Simulation summary

formula	space group	case	expt.	method	remark	ΔH_f [eV/atom]
molybdenum titanium niobium nitride (Mo2TiNbN4)	Pmmm, #47	-	-	LAK	doubtful: it includes the strain energy of another functional's geometry	-0.7
intermetallic GaAlBi2	R3m, #160	-	-	PBE+D3	-	0.0
barium bismuth lead sulfide (Ba2BiPbS6)	C2/m, #12	-	-	revPBE	-	-0.8
ErVC2	R-3m	-	-	SevenNet-0 (machine-learned potential)	-	-0.4
Sn2SSe	R-3m, #166	R-3m-type order, 38% pairs of dissimilar atoms	-	PBEsol	-	-0.5
strontium magnesium fluoride (SrMgF4)	Pmn21, #31	-	-	PET-MAD-S 1.6 (machine-learned potential)	-	-3.9
indium selenide (InSe)	P63/mmc, #194	-	InSe (rhombohedral, R3m): formation enthalpy = -118 kJ/mol (298 K)	PBE+rVV10L	-	-0.4
intermetallic Fe4Co3	R3, #146	-	-	PBE	-	0.1
CdMnSSe	Cm, #8	-	-	LDA	doubtful: it includes the strain energy of another functional's geometry	-0.5
platinum hafnium silicide (Pt2HfSi)	P21/m, #11	-	-	PET-OMat-S (machine-learned potential)	doubtful: it relaxed to a cell whose proportions differ from the given one's by over 8%	-0.8
TiSi2C3	I-4m2, #119	-	-	r²SCAN	-	-0.2
magnesium zinc oxide (Mg3ZnO4)	Cmmm, #65	-	-	PBE+D3	-	-2.5
nickel gallium germanide (Ni5Ga4Ge)	Cmcm, #63	-	-	PBE	-	-0.4
MoMnN	I-4m2	-	-	MACE-MPA-0 (machine-learned potential)	-	-0.3
Cd2TiSiO6	P4/mmm, #123	-	-	SevenNet-l3i5 (machine-learned potential)	-	-2.0
silver aluminum oxide (AgAlO2)	R-3m, #166	-	-	r²SCAN	doubtful: it includes the strain energy of another functional's geometry	-2.1